DFT results

Task: estimate the ωB97M-V/SMD//B3LYP-D4 result for the second intermediate in the aqueous cleavage of the Si-N bond of Si(OH)2-NH in the ring Si(OH)2NH(SiH2NH)2 (a cluster model of silicon nitride) by F⁻ (3 further explicit waters, etchant at 1 mol/L, associative path; at this point: adduct).
Answer: Wiberg bond order between the central Si and the leaving N 0.36, charge of the central Si in Knizia's intrinsic atomic orbital scheme 1.85 e, IAO atomic charge on the departing N atom -0.97 e and Si–F Wiberg index for the newly created bond 0.50

Q: What does B2GP-PLYP-D3(BJ)//ωB97X-D3(BJ) give for gaseous CrO2Me2 (name: dimethyldioxochromium) (remark: not checked against measurements; spin-contaminated)?
A: The adiabatic EA is 1.70 eV.

Task: estimate the ωB97M-V//r2SCAN+rVV10 with a CCSD(T) cluster correction result for the reaction H* + H* → H2(g) (recombinative desorption; both atoms leave one Si atom) with both atoms from the first of two neighbouring top atoms that aren't dimerised (SiH-H and SiH-H) on strained Si(001)-2x1:H (+3.0% in-plane, negative for compression) (periodic surface cell, 2.51 nm²) (remark: not checked against measurements).
Answer: energy of reaction to the separated products 1.98 eV and ΔE_rxn (adsorbed products, before desorption) 2.11 eV

Task: estimate the r2SCAN meta-GGA result for an O atom (of a hydroxyl; neighbours Ga at 1.88 Å (which has 4 O), Zn at 2.03 Å (4 O), Zn at 2.14 Å (6 O); H at 1.020 Å; 1.02 Å from the defect) at interstitial H (charge +1; as a hydroxyl; nearest metals Ga at 2.3 Å, Ga at 2.3 Å, Zn at 2.7 Å, In at 2.8 Å and Zn at 3.0 Å) in amorphous In-Ga-Zn oxide (In:Ga:Zn = 2:1:2) (remark: not checked against measurements; a learned potential made the glass; without the cell's charged background, about 0.2 eV higher per unit of positive charge; with the core hole its sign may differ).
Answer: initial-state O 1s core-level binding energy shift relative to the O average in the defect-free film 0.89 eV and initial-state ΔBE(O 1s) vs. the same atom without the defect 0.45 eV

Q: What does PBE0-D3(BJ)/SMD//B3LYP-D4 give for HF-assisted hydrolysis of the Si-Cl bond of SiH(SiH3)2-Cl (cluster model of halogen-etched Si) in water (extra explicit waters: 3, etchant: 1 M, mechanism: associative) (remark: this method missed its lab check; the change with temperature is unreliable; rough, as its top isn't a saddle)?
A: The log10 k (Eyring, per bond, k in s⁻¹, 80 °C, 1 M etchant) is 5.7.

Q: What does PBE0-D3(BJ) give for the gas-phase reaction ReCp(CO)2(PF3) → ReCp(CO)2 + PF3?
A: The Re-P bond length to the leaving ligand in the reactant is 2.209 angstrom, the total WMBO to the leaving ligand is 0.95, the relaxed force constant of the bond that breaks is 317 N/m, the net Bader charge on the leaving group in the reactant is -0.09 e and the electronic dissociation energy to frozen fragments is 318 kJ mol⁻¹.

Task: estimate the ωB97M(2)//PBE0-D3(BJ) result for the gas-phase reaction Al(N(CH3)2)2(Me-amd) → Al(N(CH3)2)(Me-amd) + N(CH3)2 (Me-amd: N,N'-dimethylacetamidinate) (remark: not checked against measurements).
Answer: enthalpy change for the reaction at 298 K 397.0 kJ mol⁻¹

Task: estimate the CCSD(T)//PBE0-D3(BJ) result for the gas-phase reaction Li(MeCp) → Li + MeCp (remark: not checked against measurements).
Answer: bond-breaking enthalpy at 298 K 345.2 kJ mol⁻¹

Q: What does HSE06 ΔSCF give for a Zn atom (bonded to 4 O at 1.92 to 2.00 Å; 2.4 Å from the defect's centre; 0.4 Å into the amorphous InGaZnO4 from the interface) at an O vacancy with added 2 H (charge +2; 1.0 Å into the amorphous SiO2 from the interface) in a stack of non-crystalline SiO2 layer over a non-crystalline InGaZnO4 underlayer (remark: atoms' shifts narrowly missed their lab check; one small model of the interface; includes a wider rearrangement of the stack)?
A: The change in the same atom's Zn 2p binding energy on introducing the defect is 0.64 eV.

Task: estimate the PBE0-D3(BJ)//ωB97X-D3(BJ) result for the process ReH(g) + e⁻ → Re⁺(g) + H(g) + 2e⁻ (remark: not checked against measurements).
Answer: 0 K thermochemical threshold energy 9.68 eV

Task: estimate the r2SCAN on r2SCAN+rVV10 geometries result for a Zr atom (bonded to 4 Cl, and to N of the surface) of intact adsorbed ZrCl4 on β-Si3N4(0001) with 6.0 NH2 and 6.0 NH per nm² (coverage 0.67 per nm²) (remark: less sure, as electrons probably drifted into a level that the hole pulls down).
Answer: q_Bader(Zr) with the core hole (hole charge included) 2.28 e and adsorbate Bader electron gain in the core-hole state (overstates charge transfer) 0.35

Task: estimate the ωB97X-D3(BJ) result for the gas-phase reaction MoOF4 + SiH3NHSiH3 → MoO(N(SiH3)2)F3 + HF (second reactant: a molecular model of an imide bridge; surface modeled: silicon nitride).
Answer: interatomic distance R(Mo-N) of the newly created bond in the first product 1.89 angstrom, MBO(Mo–N) for the new bond in the first product 1.11, Mo Hirshfeld charge (first product) 1.03 e, d(H–F) of the new bond in the second product 0.93 angstrom and Mayer bond order between the newly bonded H and F atoms in the second product 0.97

Task: estimate the r2SCAN meta-GGA result for Cd_Ge in zinc-blende GeSi in F-43m, cubic.
Answer: closest cadmium–silicon distance, charge state 0 2.47 angstrom, cadmium displacement from the lattice site in the 0 charge state 0.04 angstrom, closest cadmium–silicon distance, charge state -1 2.44 angstrom and cadmium displacement from the lattice site in the -1 charge state 0.02 angstrom

Q: What does HSE06//r2SCAN+rVV10 give for a rearranged form of fluorinated β-Ga2O3(010), with terminal F and bridging F, after adsorbing 2.9 HF per nm² (1.37 nm² cell) (remark: a rebuilt layer, which a real surface needn't reach)?
A: The ΔE_vac vs. the unmodified surface (referenced to the potential deep in the slab) is -1.15 eV.

Q: What does r2SCAN+rVV10 give for the 180° domain wall parallel to (11-20) in CuBr (wurtzite, P6_3mc) (armchair-oriented inversion boundary) (remark: not checked against measurements)?
A: The polarisation difference between the two domains separated by the wall is 60.5 μC/cm2.

Task: estimate the r2SCAN+rVV10 result for the reaction Ru(tmm)(CO)3 → C7H5O3Ru* + H* (by C-H scission; Ru(tmm)(CO)3 = tricarbonyl(trimethylenemethane)ruthenium) at a full inhibitor layer of ethanol (bound by EtOH → C2H5O* + ½ H2; 4.2 per nm²), less one molecule per cell, on bare Pt(111) (1.67 nm² cell) (remark: not checked against measurements).
Answer: apparent activation energy relative to the separated reactants 0.37 eV, transition-state energy relative to the adsorbed state 1.16 eV, ETS(inhibited) − ETS(uninhibited), each at its best site 3.40 eV and reaction energy with the products still adsorbed, referenced to the separated reactants -0.12 eV

Task: estimate the r2SCAN meta-GGA result for wurtzite AlN with La on 8.33% of the cation sites ((0001) film at +3% biaxial strain, one quasi-random Al44La4N48 cell, single domain) (remark: the same calculation in r2SCAN+rVV10 missed its lab check).
Answer: clamped-film piezoelectric coefficient d33,f along the film normal 7.84 pm/V

Task: estimate the r2SCAN meta-GGA result for O vacancy near the amorphous Al2O3/amorphous In3GaZn2O8 interface (5.1 Å into the amorphous Al2O3 from interface 2, total charge +2, reaction: H in the O vacancy + H on a nearby anion → the vacancy + H2) (remark: one path at one site in one model; the H2 is bound to the site; an end point may not be fully relaxed; only H's modes are counted; not checked against measurements).
Answer: ΔZPE of the forward barrier for H -0.127 eV, ZPE correction to the forward barrier (D) -0.090 eV, ΔE_ZPE,rev (H) -0.041 eV, ZPE(transition state) − ZPE(final state) for deuterium -0.029 eV, zero-point energy correction to the reaction energy, with hydrogen -0.087 eV and ZPE correction to the reaction energy (D) -0.061 eV

Q: What does DFT (PBEsol) give for ZnO in P6_3mc, hexagonal (hexagonal wurtzite, tensile loading parallel to [2-1-10], cell otherwise free to deform) (remark: the same calculation in r2SCAN missed its lab check)?
A: The theoretical tensile strength, taken at the first true-stress peak is 16.1 GPa.

Task: estimate the PBEsol ΔSCF on r2SCAN+rVV10 geometries result for a surface N atom (bonded to 4 Al; 0.1 Å below the adsorbate-free surface's top heavy atom) beside reacted NF3 (split into N (on N) and 3 × F (on Al)) on bare AlN(10-10) (coverage 1.08 per nm²) (remark: its lab check passed, but had no case like this; other products may be lower).
Answer: BE(N 1s) relative to E_vac of the surface prior to adsorption (single-line experimental calibration) 401.02 eV and nitrogen 1s core-electron binding energy shift (ΔCEBE) from the same level in the substrate -0.34 eV

Q: What does r2SCAN meta-GGA give for an O atom (bonded to 1 In and 2 Ga; 2.91 Å from the defect) at interstitial H (charge +1; as a hydroxyl; nearest metals Ga at 2.5 Å, Zn at 2.5 Å, Ga at 2.7 Å, Ga at 3.4 Å and In at 3.4 Å) in amorphous InGaZnO4 generated with a cooling rate of 270 K/ps (remark: such values missed their lab check; a learned potential made the glass)?
A: The oxygen-17 quadrupolar coupling C_Q is 5.93 MHz and the asymmetry ηQ of the quadrupole coupling tensor is 0.25.

Q: What does r2SCAN on r2SCAN+rVV10 geometries give for a surface Zr atom (bonded to 6 O, and to O of the adsorbate; 1.7 Å below the adsorbate-free surface's top heavy atom) beside reacted acetic acid (split into C2H3O2 (on Zr) and H (on O)) on ZrO2(-111) (monoclinic, hydroxylated, bridging OH at 4.5 nm⁻²) (θ = 0.75 nm⁻²) (remark: other products may be lower)?
A: The net Bader charge of the zirconium atom in the ground state is 2.66 e and the q_Bader(Zr) with the core hole (hole charge included) is 2.71 e.

Q: What does r2SCAN meta-GGA give for H_O (one H on an O site) in amorphous In-Ga-Zn oxide with In:Ga:Zn = 5:1:6 (-1 charge state, H–In and H–Zn bond lengths 1.85 and 1.87 Å, shortest H···O distance 2.67 Å) (remark: a learned potential made the glass; this method's wavenumbers just missed their lab check)?
A: The highest harmonic vibrational frequency of H is 1404 cm^-1 and the Bader charge on H is -0.43 e.

Task: estimate the r2SCAN-D4//ωB97X-D3(BJ) result for the gas-phase dissociative electron attachment e⁻ + Ru(EtCp)(CO) → Ru(CO) + EtCp⁻ (remark: not checked against measurements).
Answer: 0 K thermochemical threshold energy 1.94 eV

Task: estimate the transition-state theory on r2SCAN+rVV10 result for the reaction O-H* + Ru(EtCp)2 → O-Ru(EtCp)* + EtCpH (Ru(EtCp)2 = bis(ethylcyclopentadienyl)ruthenium) at a full inhibitor layer of bis(dimethylamino)dimethylsilane (bound by SiMe2(NMe2)2 + H* → SiC4H12N* + C2H7N; 1.7 per nm²) on a-HfO2 with a surface OH coverage of 6.7 per nm² (1.19 nm² surface unit cell, gas-phase pressure of 10 Pa) (remark: not checked against measurements; a surface atom is drawn up, over an unknown barrier; one patch of a glass that a learned potential made; the separated products may be too high; with estimated vibrations).
Answer: activation energy from the local Arrhenius slope for gaseous product desorption at 250 °C 0.82 eV, log10(ν_des / s⁻¹) of the gaseous product at 250 °C 18.7 and decadic logarithm of the rate constant for release of the gaseous product from the surface in s⁻¹ at 250 °C 10.8

Q: What does harmonic transition-state theory on RPBE//rev-vdW-DF2 give for BBB(a) → B2(a) + B(a) on the Al-terminated (001) face of θ-CuAl2 (remark: the saddle has no imaginary mode on a rigid slab)?
A: The log10 of the forward rate constant in s⁻¹ at 200 °C is 6.3, the log10 of the forward rate constant in s⁻¹ at 300 °C is 7.5, the log10 of the forward rate constant in s⁻¹ at 400 °C is 8.3 and the base-10 logarithm of the per-site reverse rate constant in s⁻¹ at 300 °C and unit coverages is 7.8.

Q: What does CCSD(T)//PBE0-D3(BJ) give for the gas-phase reaction CH2F2 → CHF + HF (remark: not checked against measurements)?
A: The enthalpy change for the reaction at 298 K is 321.9 kJ mol⁻¹.

Task: estimate the r2SCAN meta-GGA result for As_Li in ferroelectric LiTaO3 in R3c, rhombohedral.
Answer: closest arsenic–oxygen distance, charge state +4 1.82 angstrom, arsenic displacement from the lattice site in the +4 charge state 0.25 angstrom, closest arsenic–oxygen distance, charge state +2 2.00 angstrom and arsenic displacement from the lattice site in the +2 charge state 0.13 angstrom

Task: estimate the optB88-vdW//r2SCAN+rVV10 result for the reaction Mo(NtBu)2(NMe2)2 → Mo(NtBu)2(NMe2)* + NMe2* (Mo(NtBu)2(NMe2)2 = bis(tert-butylimido)bis(dimethylamido)molybdenum) at a full inhibitor layer of ethanol (bound by EtOH → C2H5O* + ½ H2; 6.7 per nm²), less one molecule per cell, on clean W(110) surface (simulation cell cross-section 1.48 nm²) (remark: not checked against measurements; its electronic state is in doubt; the reference layer relaxed to a lower form).
Answer: apparent activation energy relative to the separated reactants 2.06 eV, transition-state energy relative to the adsorbed state 3.11 eV and ETS(inhibited) − ETS(uninhibited), each at its best site 6.86 eV

Task: estimate the HSE06 hybrid DFT result for Al on Ta's site in B-Ta2O5 in C2/c (remark: a charge may not be stable).
Answer: ZPL (e⁻ capture at q = -1) 3.50 eV, E_rel (e⁻ capture at q = -1) 1.84 eV, avg. phonon energy (e⁻ capture at q = -1) 54 meV, lower bound on the Huang–Rhys factor S for electron capture in charge state -1 34.2, classical barrier height Eb for radiationless electron capture at defect charge -1 0.38 eV and luminescence band maximum for radiative capture of an electron by the defect with charge -1 1.67 eV

Q: What does ωB97M-V//r2SCAN+rVV10 give for the reaction Si-H* + BuSH → Si-SBu* + H2 (BuSH = butanethiol) on SiO2(101) in the α-cristobalite phase functionalized with Si-H groups at 4.9 nm⁻² (simulation cell cross-section 1.63 nm²) (remark: r2SCAN+rVV10 missed its lab check on barriers)?
A: The transition-state energy relative to the adsorbed state is 2.25 eV and the apparent activation energy relative to the separated reactants is 1.78 eV.

Task: estimate the r2SCAN+rVV10 result for initially clean Mo(110) after adsorption of 4.8 H atoms per nm² (0.84 nm^2 surface supercell).
Answer: average Bader charge, before surface modification, on surface Mo atoms that receive 1 added H -0.07 e, ⟨q_Bader⟩ after modification, surface Mo coordinated by 1 added H 0.10 e, average backbond length to Mo before the modification for surface Mo bound to 1 of the added H (intact backbonds only) 2.695 angstrom and avg. Mo-Mo back bond length, modified surface, intact bonds, surface Mo with 1 added H 2.699 angstrom